Calculations on a B atom (in BCl; bonded to Cl, and to 2 O of the surface) of the adsorbed product of the step O-H* + O-BCl2* → (O)2BCl* + HCl (earlier: BCl3 binds at O-H and loses Cl as HCl) on a-InGaZnO$_{4}$ (6.9 OH/nm²) (at a coverage of 0.86/nm²) with r2SCAN ΔSCF on r2SCAN+rVV10 geometries (remark: not checked against measurements; one small patch, and a learned potential made the glass; the surface is metastable, as it has a lower form; the product may have lower forms) yield a core-level B 1s binding-energy shift (relative to B bonded to 3 Cl in gaseous BCl3) of -3.26 eV, an initial-state part of the B 1s shift (relative to B bonded to 3 Cl in gaseous BCl3) of -2.44 eV and a final-state (screening) part of the B 1s shift (relative to B bonded to 3 Cl in gaseous BCl3) of -0.82 eV.